Simulation summary

Calculations on an O atom (bonded to 1 Ga and 3 Zn; 3.24 Å from the defect) at an O vacancy (charge 0; the missing O was bonded to 2 Ga and 1 Zn; nearest metals Ga at 1.4 Å, Zn at 1.8 Å, Ga at 2.1 Å, Ga at 3.3 Å and Zn at 3.3 Å) in non-crystalline Ga-Zn oxide of metal composition Ga:Zn = 1:1 with LAK on r2SCAN geometries (remark: such values missed their lab check; a learned potential made the glass) yield a quadrupole coupling C_Q of ¹⁷O of -3.29 MHz.